DFT results

A Ga atom (bonded to 4 O; 3.76 Å from the defect) at an O vacancy holding one H (charge +1; as H on metal; the missing O was bonded to 2 Ga and 1 Zn; nearest metals Ga at 1.7 Å, Zn at 1.8 Å, Ga at 2.1 Å, Zn at 3.6 Å and In at 3.6 Å) in melt-quenched amorphous InGaZnO<sub>4</sub> (quench rate 3 K/ps) was studied in HSE06 on r2SCAN geometries (remark: such values missed their lab check; a learned potential made the glass; includes a lasting rearrangement of the glass), where its ⁷¹Ga quadrupole coupling C_Q (eQV_zz/h) equals -25.8 MHz.